{"formula": "K3O6Sb2Sc", "sg": "No. 164", "xc": "r²SCAN + SOC", "valence-band spin-splitting energy [meV]": 0.00, "valence-band linear Rashba/Dresselhaus spin-splitting coefficient [eV Å]": 0.00, "conduction band spin-splitting energy [meV]": 0.00, "spin-splitting strength α in the conduction band [eV Å]": 0.00}